cubic niobium monoxide (space group Pm-3m) by PBE => lattice parameter a 4.234 Å, calculated density 7.150 g/cm^3, mean nearest-neighbour distance 2.117 Å; vs expt.: a = 4.211 Å (cubic), density 7.3 g/cm³ (cubic, theoretical density)
tetragonal HfN<sub>3</sub>NbTi (space group I4mm), +1% uniaxial strain parallel to [110] by PBEsol => lattice parameter a 3.111 Å, lattice parameter c 13.15 Å, calculated density 9.430 g/cm^3, mean nearest-neighbour distance 2.122 Å, d<sub>min</sub>(N–first shell) 2.089 Å, longest center-to-vertex distance in the N coordination polyhedron 2.326 Å
tetragonal MoN<sub>2</sub>V (space group P4/mmm), at 5 GPa by PBEsol => lattice parameter a 2.956 Å, lattice parameter c 4.177 Å, calculated density 7.960 g/cm^3, mean nearest-neighbour distance 2.088 Å, d<sub>min</sub>(V–first shell) 2.088 Å, longest center-to-vertex distance in the V coordination polyhedron 2.090 Å
CuGaOSe (space group R3m), at 1.5 GPa by PBEsol => lattice parameter a 3.520 Å, lattice parameter c 17.72 Å, calculated density 5.981 g/cm^3, mean nearest-neighbour distance 2.115 Å, d<sub>min</sub>(Cu–first shell) 2.054 Å, longest center-to-vertex distance in the Cu coordination polyhedron 2.287 Å
rhombohedral Pd2NdEu2 (space group R-3) by PBE+U => lattice parameter a 9.172 Å, lattice parameter c 17.92 Å
rhombohedral CrLiMn<sub>3</sub>O<sub>8</sub> (space group R3m) by PBE+U => lattice parameter a 5.825 Å, lattice parameter c 14.59 Å
orthorhombic O<sub>6</sub>Sn<sub>2</sub>TiZr (space group Pmm2), -3% uniaxial strain parallel to [010] by r2SCAN => lattice parameter a 3.959 Å, lattice parameter b 7.612 Å, lattice parameter c 4.576 Å, calculated density 5.689 g/cm^3, mean nearest-neighbour distance 1.990 Å, d<sub>min</sub>(O–first shell) 1.723 Å
monoclinic AlGaO<sub>3</sub> (space group Cm) by PBEsol => lattice parameter a 12.04 Å, lattice parameter b 2.984 Å, lattice parameter c 5.738 Å, calculated density 4.804 g/cm^3, mean nearest-neighbour distance 1.827 Å, β (conventional cell) 103.9 °
Fe3Co10Pt (space group P3m1), -2% biaxial strain in the (0001) plane by PBEsol => lattice parameter a 2.458 Å, lattice parameter c 28.66 Å, calculated density 10.54 g/cm^3, mean nearest-neighbour distance 2.439 Å, d<sub>min</sub>(Co–first shell) 2.411 Å, longest center-to-vertex distance in the Co coordination polyhedron 2.674 Å
Sc3InAl3N7 (space group I4mm) by PBEsol => lattice parameter a 3.103 Å, lattice parameter c 30.05 Å, calculated density 4.920 g/cm^3, mean nearest-neighbour distance 2.046 Å, d<sub>min</sub>(In–first shell) 2.197 Å, longest center-to-vertex distance in the In coordination polyhedron 2.392 Å
tetragonal HS (space group P4<sub>1</sub>2<sub>1</sub>2) by r2SCAN+rVV10 => lattice parameter a 4.300 Å, lattice parameter c 13.61 Å, calculated density 1.746 g/cm^3, mean nearest-neighbour distance 1.356 Å, closest interatomic contact involving hydrogen 1.356 Å
inverse spinel cadmium indate (space group Imma), (001) in-plane biaxial strain of -0.75% by PBEsol => lattice parameter a 6.329 Å, lattice parameter b 6.527 Å, lattice parameter c 9.329 Å, calculated density 6.999 g/cm^3, mean nearest-neighbour distance 2.119 Å, d<sub>min</sub>(Cd–first shell) 2.266 Å; vs expt.: unstrained CdIn2O4 (spinel, Fd-3m): density 6.92 g/cm³ (powder)
trigonal C<sub>3</sub>Ge<sub>2</sub>Si<sub>3</sub>Sn<sub>2</sub> (space group P3m1) by rVV10 => lattice parameter a 3.317 Å, lattice parameter c 18.10 Å, calculated density 4.843 g/cm^3, mean nearest-neighbour distance 2.135 Å
Ge4SSe3 (space group Pm), +1% uniaxial strain along [100] by r2SCAN+rVV10 => lattice parameter a 4.565 Å, lattice parameter b 3.742 Å, lattice parameter c 10.86 Å, calculated density 5.011 g/cm^3, mean nearest-neighbour distance 2.503 Å, d<sub>min</sub>(Ge–first shell) 2.416 Å
rhombohedral Ge<sub>3</sub>Si (space group R3m) by PBEsol => lattice parameter a 3.974 Å, lattice parameter c 19.46 Å, calculated density 4.602 g/cm^3, mean nearest-neighbour distance 2.419 Å, d<sub>min</sub>(Si–first shell) 2.405 Å, longest center-to-vertex distance in the Si coordination polyhedron 2.423 Å
orthorhombic Al<sub>2</sub>GaInSb<sub>4</sub> (space group Amm2) by PBEsol => lattice parameter a 4.418 Å, lattice parameter b 8.841 Å, lattice parameter c 12.45 Å, calculated density 4.954 g/cm^3, mean nearest-neighbour distance 2.677 Å